cubic Ge (No. 227), K_i at the (111) ESF, charge state +1 by r2SCAN (VASP) => QTAIM charge q(K) on the minimum-energy site in or adjoining the fault 0.6 e, minimum K–Ge separation for the most stable site at or adjacent to the fault 2.809 Å, Q_Bader(K), far from the fault 0.6 e, shortest K–Ge bond length far from the fault 2.695 Å
amorphous In-Ga mixed oxide with a molar In-to-Ga ratio of 1:2, O atom (bonded to 2 In and 1 Ga at 1.85 to 2.09 Å), no defects, quench #2 by DFT (r2SCAN) (remark: such values missed their lab check; a learned potential made the glass) => ¹⁷O quadrupole coupling constant (C_Q) 6.37 MHz, quadrupole asymmetry parameter η 0.06
bulk ZnO (P63mc), etch reaction ZnO(s) + 2 CH3SH(g) → Zn(SCH3)2(g) + H2O(g) by r2SCAN+rVV10 => ΔE_rxn per atom removed (overall reaction) 1.04 eV
monoclinic ZrO2, sulfur substitutional on oxygen (S_O), O site surrounded by 3 Zr atoms averaging 2.09 Å away, m_tot(q = +5) = 1 μB, m_tot(q = +4) = 0 μB, q = +4 not in its ground-state configuration by DD-r2SCAN (remark: it has rearranged away from the named sites; one charge is never the lowest (negative U); an unsure charge correction; such values missed their lab check) => E(q = +5, Req of q = +4) − E(q = +5, Req of q = +5) 1.13 eV, dimensionless Huang–Rhys coupling constant S for the defect relaxing in charge state +5 from its charge +4 geometry 27, effective phonon energy ħΩ in charge state +5, along the +5/+4 configuration coordinate 36 meV, E(q = +4, Req of q = +5) − E(q = +4, Req of q = +4) 1.25 eV, dimensionless Huang–Rhys coupling constant S for the defect relaxing in charge state +4 from its charge +5 geometry 28, effective phonon energy ħΩ in charge state +4, along the +5/+4 configuration coordinate 40 meV
gas-phase ion-pair formation e⁻ + AlBr3(SMe2) → AlBr3⁻ + Me2S⁺ + e⁻ by r2SCAN-D4//ωB97X-D3(BJ) (remark: not checked against measurements) => minimum energy thermochemically required for the reaction at 0 K 8.00 eV
GeSi3 (P-4m2), Ag on Si's site, an ordered alloy, on the 2g site with 2 Si + 2 Ge neighbours at a mean 2.38 Å, in the growth that favours it most, with chemical potentials relative to the elements of 0 eV for Ag and 0 eV for Si by r2SCAN with HSE06 band edges (remark: not checked against measurements) => defect formation energy at the valence band maximum (q = 0) 2.65 eV, defect formation energy at the valence band maximum (q = -1) 3.30 eV, midgap formation energy 2.65 eV
gas-phase reaction ScCl2(OiPr) → ScCl2 + OiPr by a collision-limit estimate on ωB97M(2)//PBE0-D3(BJ) (remark: not checked against measurements) => log10(k∞,max/s⁻¹) at 200 °C -37.0, log10(k∞,max/s⁻¹) at 300 °C -27.3, log10(k∞,max/s⁻¹) at 400 °C -20.5
an isolated pair of neutral Al and Tl atoms, lowest electronic state found by scalar-relativistic r2SCAN => E_HOMO at R = 1.2 Å -5.64 eV, E_HOMO at R = 1.3 Å -5.67 eV, E_HOMO at R = 1.4 Å -5.50 eV, E_HOMO at R = 1.5 Å -5.36 eV, E_HOMO at R = 1.6 Å -5.23 eV, E_HOMO at R = 1.8 Å -4.97 eV
bond scission in adsorbed CH3NH2 yielding CH3NH* + H* on the Ni/Si termination of NiSi(010) (Miller indices for b < a < c) by harmonic transition-state theory on optB88-vdW//rev-vdW-DF2 (remark: the same calculation in rev-vdW-DF2 missed its lab check on barriers) => log10 of the forward rate coefficient in s⁻¹ at 200 °C 7.4, log10 of the forward rate coefficient in s⁻¹ at 300 °C 8.3, log10 of the forward rate coefficient in s⁻¹ at 400 °C 8.9, log10(k_rev/s⁻¹) at 300 °C, per site at unit coverages 4.9, log₁₀ of the surface reaction probability per collision from the gas phase at 300 °C 0.0
surface reaction OOH_ads → OH_ads + O_ads on single-crystal Ir(111) by optB88-vdW//rev-vdW-DF2 (remark: the same calculation in rev-vdW-DF2 missed its lab check; no saddle was found on the path) => activation energy along the proposed path, from the adsorbed reactant 0.00 eV
anatase TiO2 with 3 Ge for Ti in 8 formula units, one quasi-random cell, stress-free, space group P2, the ideal anatase cell's axes a ≤ b, single domain at 0 K and fixed strain by r2SCAN+rVV10 with PBEsol's Born charges and ε∞ (remark: this method missed its lab check) => average static permittivity ⟨εs⟩ 24.4, static dielectric tensor component εaa 26.5, static dielectric tensor component εbb 26.5, total (ionic + electronic) dielectric constant in the c direction 20.0
aqueous cleavage of the Al-O bond of [C2H8AlO8]⁺ (SMILES O=C1[O][Al+:1](<-[OH2])(<-[OH2])(<-[OH2])(<-[OH2:2])[O]C1=O, between its mapped atoms) by water, neat H₂O, water-exchange pathway, 3 added explicit H₂O by PBE0-D3(BJ)/SMD//B3LYP-D4 (remark: this method missed its lab check) => G(reactant complex) − G(separated reactants) at 25 °C -23.6 kJ/mol, free energy change from the separate reactants to the Al-O bond-breaking transition state at 25 °C 8.7 kJ/mol, Gibbs free energy of the product complex relative to the separated reactants at 25 °C -27.5 kJ/mol